Calculated properties

monoclinic copper manganese gallium sulfide (CuMnGaS3) (space group Cm, no. 8) was studied in r2SCAN, where its thermal-conductivity-weighted median phonon mean free path at 300 K from r2SCAN BTE calculations equals 127.5 nm and its proportion of the scattering of heat-conducting phonons due to four-phonon processes at 300 K with the r²SCAN meta-GGA equals 16.7 %. Within r2SCAN+rVV10, orthorhombic copper indium sulfide (Cu2InS3) (space group Fdd2, no. 43) is found to have a thermal-conductivity-weighted median phonon mean free path at 300 K from r2SCAN BTE calculations of 178.0 nm and a four-phonon contribution to the total scattering rate of heat-carrying phonons at 300 K (BTE, r2SCAN) of 19.8 %. Within r2SCAN, Ba3Nb4O12 (space group Im-3m) is found to have a thermal-conductivity-weighted median phonon mean free path at 300 K from r2SCAN BTE calculations of 28.1 nm and a four-phonon contribution to the total scattering rate of heat-carrying phonons at 300 K (BTE, r2SCAN) of 3.6 %. Within r2SCAN+rVV10, Ga4GeBi2Se (space group I-42m) is found to have a thermal-conductivity-weighted median phonon mean free path at 300 K from r2SCAN BTE calculations of 86.5 nm and a four-phonon contribution to the total scattering rate of heat-carrying phonons at 300 K (BTE, r2SCAN) of 13.9 %. Within r2SCAN+rVV10, tetragonal Ba4Se3Br (space group I4/mmm, no. 139) is found to have a thermal-conductivity-weighted median phonon mean free path at 300 K from r2SCAN BTE calculations of 40.4 nm and a four-phonon contribution to the total scattering rate of heat-carrying phonons at 300 K (BTE, r2SCAN) of 16.0 %. Within r2SCAN+rVV10, orthorhombic InSbS3 (space group Pnma, no. 62) is found to have a thermal-conductivity-weighted median phonon mean free path at 300 K from r2SCAN BTE calculations of 9.4 nm, a direction-averaged phonon thermal conductivity of the isotopically pure crystal at 300 K from the Boltzmann transport equation with r2SCAN of 1.44 W m-1 K-1, a four-phonon contribution to the total scattering rate of heat-carrying phonons at 300 K (BTE, r2SCAN) of 9.0 % and a r2SCAN Boltzmann-transport lattice thermal conductivity κl along the best-conducting direction at 300 K of 2.60 W m-1 K-1. Within r2SCAN, trigonal ytterbium zinc phosphide (YbZn2P2) (space group P-3m1, no. 164) is found to have a thermal-conductivity-weighted median phonon mean free path at 300 K from r2SCAN BTE calculations of 45.6 nm and a four-phonon contribution to the total scattering rate of heat-carrying phonons at 300 K (BTE, r2SCAN) of 10.0 %. Within r2SCAN+rVV10, Cu3BS4 (space group I-42m) is found to have a thermal-conductivity-weighted median phonon mean free path at 300 K from r2SCAN BTE calculations of 127.3 nm and a four-phonon contribution to the total scattering rate of heat-carrying phonons at 300 K (BTE, r2SCAN) of 10.0 %. monoclinic ordered HgGeAs0.5P1.5 (space group C2, no. 5) was studied in r2SCAN, where its thermal-conductivity-weighted median phonon mean free path at 300 K from r2SCAN BTE calculations equals 59.7 nm and its proportion of the scattering of heat-conducting phonons due to four-phonon processes at 300 K with the r²SCAN meta-GGA equals 19.6 %. orthorhombic gadolinium gallium oxide (Gd3GaO6) (space group Cmc21, no. 36) was studied in r2SCAN, where its thermal-conductivity-weighted median phonon mean free path at 300 K from r2SCAN BTE calculations equals 65.1 nm and its four-phonon contribution to the total scattering rate of heat-carrying phonons at 300 K (BTE, r2SCAN) equals 5.0 %. rhombohedral scandium tin iodide (Sc2SnI2) (space group R-3m, no. 166) was studied in r2SCAN+rVV10, where its thermal-conductivity-weighted median phonon mean free path at 300 K from r2SCAN BTE calculations equals 33.1 nm and its four-phonon contribution to the total scattering rate of heat-carrying phonons at 300 K (BTE, r2SCAN) equals 8.5 %. triclinic copper vanadium fluoride (CuVF6) (space group P-1, no. 2) was studied in r2SCAN, where its thermal-conductivity-weighted median phonon mean free path at 300 K from r2SCAN BTE calculations equals 11.7 nm and its four-phonon contribution to the total scattering rate of heat-carrying phonons at 300 K (BTE, r2SCAN) equals 16.7 %. Within r2SCAN, orthorhombic lithium vanadium fluoride (Li2VF4) (space group Imma, no. 74) is found to have a thermal-conductivity-weighted median phonon mean free path at 300 K from r2SCAN BTE calculations of 18.9 nm and a four-phonon contribution to the total scattering rate of heat-carrying phonons at 300 K (BTE, r2SCAN) of 10.6 %. Within r2SCAN, monoclinic SrFeTeO6 (space group C2, no. 5) is found to have a thermal-conductivity-weighted median phonon mean free path at 300 K from r2SCAN BTE calculations of 23.3 nm and a four-phonon contribution to the total scattering rate of heat-carrying phonons at 300 K (BTE, r2SCAN) of 5.0 %. tetragonal palladium indium oxide (Pd2InO4) (space group I41/a, no. 88) was studied in r2SCAN, where its thermal-conductivity-weighted median phonon mean free path at 300 K from r2SCAN BTE calculations equals 21.7 nm and its four-phonon contribution to the total scattering rate of heat-carrying phonons at 300 K (BTE, r2SCAN) equals 10.2 %. orthorhombic sodium gadolinium sulfide (NaGd4S5) (space group Immm, no. 71) was studied in r2SCAN, where its thermal-conductivity-weighted median phonon mean free path at 300 K from r2SCAN BTE calculations equals 170.5 nm and its four-phonon contribution to the total scattering rate of heat-carrying phonons at 300 K (BTE, r2SCAN) equals 14.0 %.